Simulation summary

## ZrTiO4 in #12
DFT-r2SCAN results
atomic volume: 13 Å³/atom

## PbCd3Se2Te2 in #42
HISS results
atomic volume: 34 Å³/atom

## 4H-tin disulfide, at 2 GPa
r2SCAN+D3(BJ) results
atomic volume: 22 Å³/atom

## SnZr2La in #63
DFT-PBEsol results
Debye temperature Θ_D from the average sound velocity: 203.7 K

## In2SbAs in P-4m2, +0.5% uniaxial strain along [110]
DFT (LDA) results
strain energy: 0.061 meV/atom
σ (uniaxial, tension positive): 0.166 GPa

## C4H5BrN2O in #2, at 2 GPa
r2SCAN+D3(BJ) results
remark: without LO-TO splitting
maximum zone-center phonon frequency (no LO-TO splitting): 3631 cm-1

## rock-salt mercury selenide, started as rocksalt
DFT-HSE06 results
remark: doubtful: it includes the strain energy of another functional's geometry
formation energy: -0.1 eV per atom
measured: HgSe (α, F-43m): formation enthalpy -58 kJ/mol (298 K, average of high-temperature measurements, third law vapour pressure)

## BaSr2CaS4 in Cmmm
DFT-r2SCAN results
remark: doubtful
electron effective mass m*: 0.44 m_0

## Hf2Si in P-62m
HSE12 results
density of states N(E) averaged over approximately E_F ± 0.2 eV: 0.261 states/eV per atom
energy relative to the I4/mcm phase: 85.79 meV/atom

## PbSn3 in #122
LAK results
remark: doubtful: the k-mesh, or the interpolation on it, may be too coarse
density of states N(E) averaged over approximately E_F ± 0.2 eV: 0.485 states/eV per atom

## Pb3SnO in Pm-3m
DFT-PBEsol results
atomic volume: 25 Å³/atom

## Al6NiRh5 in #65
DFT-PBEsol results
density of states N(E) averaged over approximately E_F ± 0.4 eV: 0.401 states/eV per atom
isotropic shear modulus μ (Hill approximation): 79.81 GPa
VRH Young's modulus: 211.9 GPa
Poisson's ratio (Voigt–Reuss–Hill average): 0.327
polycrystalline longitudinal sound velocity: 6.290 km/s
polycrystalline transverse sound velocity: 3.187 km/s

## BSiPN4 in #146
optB88-vdW results
calculated E_g^dir: 4.676 eV

## Al4Rh4Ir4CdSc3 in #215
DFT-r2SCAN results
remark: doubtful
density of states N(E) averaged over approximately E_F ± 0.4 eV: 0.190 states/eV per atom

## VCo7 in P-6m2
DFT-PBEsol results
remark: doubtful
polycrystalline transverse sound velocity: 3.672 km/s
Debye temperature Θ_D from the average sound velocity: 557.4 K

## BiScOS2 in P4/nmm
vdW-DF-cx results
formation energy: -1.7 eV per atom